Simulation summary

When an F atom (in F5W; bonded to W, and to Hf of the surface; F-W 2.13 Å, F-surface Hf 2.17 Å) of the adsorbed product of the step WF6 → WF5* + F* on pristine (-111) facet of m-HfO2 (adsorbed at an areal density of 0.76/nm²) is calculated with HSE06 ΔSCF on r²SCAN+rVV10 geometries (remark: not checked against measurements; the product may have lower forms), the F 1s XPS chemical shift referenced to the F atom bonded to W in the free WF6 molecule is -3.09 eV.

We ran PBEsol ΔSCF on r²SCAN+rVV10 geometries on an F atom (in CH3F4W; bonded to W; accepting an H bond from O; one of 4 alike) of the adsorbed product of the step O-WF5* + AlMe3 → O-WMeF4* + AlMe2F (earlier: WF6 binds at O-H and loses F as HF) on α-cristobalite SiO2(101) surface with 4.9 single silanol groups per nm² (adsorbed at an areal density of 0.61/nm²) (remark: not checked against measurements; the product may have lower forms) and found that its F 1s XPS chemical shift referenced to the F atom bonded to W in the free WF6 molecule is -2.09 eV.

When an F atom (in F5W; bonded to W; accepting 2 H bonds from N; one of 4 alike) of the adsorbed product of the step N-H* + WF6 → N-WF5* + HF on fully NH-covered TiN(111), with NH on the N sites that continue the bulk lattice (adsorbed at an areal density of 1.08/nm²) is calculated with r²SCAN ΔSCF on r²SCAN+rVV10 geometries (remark: not checked against measurements; an idealized termination; the product may have lower forms), the F 1s binding energy shift relative to F bonded to W in gas-phase WF6 (work function of the adsorbate-free surface added) is -6.03 eV, the F 1s BE shift, initial-state part (adsorbate-free surface WF added, reference: F bonded to W in gas-phase WF6) is -3.36 eV and the F 1s BE shift due to final-state effects, referenced to F bound to W in WF6 vapor (WF of the adsorbate-free surface added to the BE) is -2.67 eV.

When an F atom (bonded to Ga of the surface) of the adsorbed product of the step WF6 → WF5* + F* on clean GaN(10-10) (adsorbed at an areal density of 1.01/nm²) is calculated with r²SCAN ΔSCF on r²SCAN+rVV10 geometries (remark: not checked against measurements; the product may have lower forms), the F 1s XPS chemical shift referenced to the F atom bonded to W in the free WF6 molecule is -4.59 eV, the initial-state contribution to the fluorine 1s chemical shift from fluorine bonded to tungsten in WF6 vapour is -3.33 eV and the final-state effect on the F 1s core-electron binding energy shift from F bonded to W in gaseous WF6 is -1.26 eV.

When an F atom (in F5W; bonded to W; accepting an H bond from O; one of 4 alike) of the adsorbed product of the step O-H* + WF6 → O-WF5* + HF on hydroxylated β-Ga2O3(010), with 5.8 terminal OH and 5.8 bridging OH per nm² (coverage 0.73 per nm²) is calculated with PBEsol ΔSCF on r²SCAN+rVV10 geometries (remark: not checked against measurements; the product may have lower forms), the F 1s XPS chemical shift referenced to the F atom bonded to W in the free WF6 molecule is -2.42 eV.

We ran r²SCAN ΔSCF on r²SCAN+rVV10 geometries on an F atom (bonded to Si of the surface) of reacted hexafluorobutadiene (split into C4F5 (on Si) and F (on Si)) on Si(100)-(2×1), with one H on each dimer atom (coverage 0.85 per nm²) (remark: not checked against measurements; other products may be lower) and found that its E_B(F 1s) minus E_B of F bonded to C in gaseous C4F6 (F–C 1.35 Å) is -3.21 eV, its initial-state part of the F 1s shift (relative to F bonded to C in gaseous C4F6, F-C 1.35 Å) is -1.23 eV and its final-state (screening) part of the F 1s shift (relative to F bonded to C in gaseous C4F6, F-C 1.35 Å) is -1.98 eV.

When a F–La defect pair (F_O–La_Zr) in zircon (ZrSiO4) (charge 0, atom: F with 1 Si at 1.65 Å, 1 La at 2.41 Å and 1 Zr at 2.46 Å, part of the defect) is calculated with HSE06 ΔSCF on r²SCAN geometries (remark: such values missed their lab check, which had only other elements), the F 1s core-level shift with respect to F_O in the +1 charge state is -0.33 eV.

We ran r²SCAN ΔSCF on r²SCAN+rVV10 geometries on an F atom (bonded to Si, and to Ti of the surface; one of 2 alike) of intact adsorbed SiF4 on TiO2(001) (anatase, hydroxylated, terminal OH at 4.7 nm⁻²) (adsorbed at an areal density of 0.78/nm²) (remark: not checked against measurements; the real surface's full reconstruction is left out) and found that its F 1s XPS chemical shift referenced to the F atom bonded to Si in the free SiF4 molecule is -2.89 eV, its initial-state contribution to the fluorine 1s chemical shift from fluorine bonded to silicon in SiF4 vapour is -0.56 eV and its final-state effect on the F 1s core-electron binding energy shift from F bonded to Si in gaseous SiF4 is -2.33 eV.

We ran PBEsol ΔSCF on r²SCAN+rVV10 geometries on an F atom (in BF2; bonded to B) of reacted BF3 (split into BF2 (on Al and N) and F (on Al)) on clean AlN(10-10) (adsorbed at an areal density of 1.08/nm²) (remark: not checked against measurements; other products may be lower) and found that its F 1s XPS chemical shift referenced to the F atom bonded to B in the free BF3 molecule is -2.27 eV.

We ran r²SCAN ΔSCF on a Sb–F defect pair (Sb_Si–F_i) in zinc-blende SiGe (space group F-43m, cubic) (an ordered alloy, charge 0, atom: F with 1 Si at 1.85 Å, part of the defect) (remark: such values missed their lab check, which had only other elements; one k-point can split like atoms by about 0.3 eV) and found that its F 1s core-level binding energy shift relative to interstitial F in charge state -1 is 0.37 eV, its initial-state component of the F 1s XPS chemical shift, referenced to the fluorine interstitial in the -1 charge state is 0.33 eV and its final-state relaxation contribution to the F 1s BE shift (reference: F interstitial at charge -1) is 0.04 eV.

When an Al–F defect pair (Al_Zr–F_O) in ZrHfO4 (space group Pc, monoclinic) (polar orthorhombic phase, Hf and Zr in alternate (001) planes, charge -2, on the O site with 2 Zr at 2.04 to 2.16 Å and 1 Hf at 2.13 Å, atom: F with 1 Al at 1.92 Å, 1 Hf at 2.40 Å and 1 Zr at 2.47 Å, part of the defect) is calculated with r²SCAN ΔSCF (remark: such values missed their lab check, which had only other elements), the F 1s core-level shift with respect to F_O in the +1 charge state is -1.28 eV, the F 1s initial-state CLS vs. F_O (q = +1) is -1.18 eV and the F 1s XPS shift due to final-state effects (referenced to fluorine substituting for oxygen in the +1 charge state) is -0.10 eV.

When an F atom (bonded to 3 Co of the surface; one of 2 alike) of the adsorbed product of the step WF5* → WF4* + F* (earlier: WF6 dissociates at its bond to F) on bare Co(0001) (coverage 1.19 per nm²) is calculated with RPBE ΔSCF on r²SCAN+rVV10 geometries (remark: not checked against measurements; the product may have lower forms), the F 1s binding energy shift relative to F bonded to W in gas-phase WF6 (work function of the adsorbate-free surface added) is -4.66 eV.

When an F atom (bonded to I; F-I 1.89 Å; one of 4 alike) of gaseous iodine pentafluoride (IF5) (isolated molecule) is calculated with all-electron r²SCAN ΔSCF on r²SCAN+rVV10 geometries, the F 1s XPS chemical shift referenced to the F atom bonded to H in the free HF molecule is -1.46 eV.

When an F atom (bonded to C; one of 2 alike) of intact adsorbed CHF3 on pristine (-111) facet of m-ZrO2 (adsorbed at an areal density of 0.75/nm²) is calculated with HSE06 ΔSCF on r²SCAN+rVV10 geometries (remark: not checked against measurements), the F 1s XPS chemical shift referenced to the F atom bonded to C in the free CHF3 molecule is -0.45 eV.

We ran RPBE ΔSCF on r²SCAN+rVV10 geometries on an F atom (bonded to C, and to Ta of the surface) of intact adsorbed hexafluorobutadiene on bare, distorted (100) surface of cubic TaN (adsorbed at an areal density of 0.65/nm²) (remark: not checked against measurements; the thin slab distorts; the surface is metastable, as it has a lower form; the slab is probably too thin, so it may be 0.4 eV off; at best metastable, as a reacted form is lower) and found that its F 1s XPS chemical shift from F in the 1.31 Å F–C bond of gas-phase C4F6 (work function of the adsorbate-free surface added) is -5.00 eV.